Simulation summary

Within r²SCAN, YNi5P3 (Cmcm) is found to have a real part of the dielectric function at 633 nm of 1.5 and an imaginary part of the dielectric function at 633 nm of 19.
Sc8RuBi2 (Immm) was studied in r²SCAN, where its calculated band gap equals 0.00 eV.
Within r²SCAN, tetragonal MnCuAs (P4/nmm) is found to have a bulk modulus of 86 GPa.
Within r2SCAN + spin-orbit coupling, SrZnO2 (Pnma) is found to have a valence-band spin splitting of 0.00 meV, an α (VB spin splitting) of 0.00 eV Å, a CB spin splitting of 0.00 meV and a spin-splitting strength α in the conduction band of 0.00 eV Å.
DyCu3Mn4O12 (Im-3) was studied in r2SCAN+U, where its nearest-neighbour bond length d(Mn–O) equals 1.92 Å, its nearest-neighbour bond length d(Cu–O) equals 1.95 Å and its nearest-neighbour bond length d(Dy–O) equals 2.51 Å.
Nb2WZn (P4/mmm) was studied in r²SCAN, where its ⟨ε$_2$^inter⟩ (800–2500 nm) equals 45.
YbMg2RuH8 (P-3m1) was studied in r2SCAN shifted to the HSE06 gap, where its ordinary index n$_o$ at 589 nm (E ⊥ c) equals 2.64 and its refractive index along the c axis at 589 nm equals 2.69.
RhIrIn4 (P4/mmm) was studied in r²SCAN, where its interband ε$_2$ at 3 eV equals 7.0 and its interband ε$_2$ at 5 eV equals 11.
Within r2SCAN shifted to the HSE06 gap, Sm3CuSiS7 (P63) (remark: 4f levels left out) is found to have a direct absorption onset at α = 1 μm⁻¹ of 3.01 eV, a calculated optical absorption onset relative to E$_g$ of 0.44 eV, a direct absorption onset at α = 10 μm⁻¹ of 3.60 eV, an α$_{direct}$ at λ = 589 nm of 0.00 per μm and a maximum theoretical PV efficiency for a 0.5-micrometer-thick absorber (direct absorption only) of 4.2 %.
Within r²SCAN, UGa$_2$ (P6/mmm) is found to have a CIELAB lightness L* of 77, an a* (CIELAB colour) of 0.00, a yellowness (b*) of 5 and a C* of 5.
MgZnSnSe$_4$ (I-4) was studied in r2SCAN+rVV10, where its Zn 3d electron count per atom (filled states) equals 10, its VBM-referenced center of mass of the occupied Zn 3d partial DOS equals -6.14 eV, its Sn 5s electron count per atom (filled states) equals 1.3, its VBM-referenced center of mass of the occupied Sn 5s partial DOS equals -7.84 eV, its Sn 5p electron count per atom (filled states) equals 2.1 and its Se 4p electron count per atom (filled states) equals 4.9.
squaric acid (C$_4$H$_2$O$_4$) was studied in HSE, where its calculated band gap equals 4.11 eV.
Within HSE, NaBiH$_2$F$_8$ (P-1) is found to have a calculated E$_g$ (direct) of 5.16 eV, a calculated band gap with SOC of 5.15 eV and a calculated smallest same-k valence-to-conduction gap with SOC of 5.20 eV.
Hg$_3$ZrS$_2$Cl$_6$ (P-3m1) was studied in r2SCAN+rVV10, where its calculated band gap equals 3.15 eV.
Mg$_3$WRh$_4$ (I4/mmm) was studied in r²SCAN, where its C$_{11}$ equals 303 GPa, its C$_{12}$ equals 97.6 GPa, its C$_{13}$ equals 110 GPa, its C$_{33}$ equals 235 GPa, its C$_{44}$ equals 91.9 GPa and its C$_{66}$ equals 79.3 GPa.
Within r²SCAN, Fe$_5$Al$_3$ (Im-3m) is found to have an average QTAIM charge of Fe of -0.80 e and an average QTAIM charge of Al of 1.33 e.